When Co2NiAl3 [C2/m] (-4.5% biaxial strain in the (001) plane) is calculated with HSE06 (remark: without LO-TO splitting), the highest optical phonon frequency at Γ is 461 cm-1.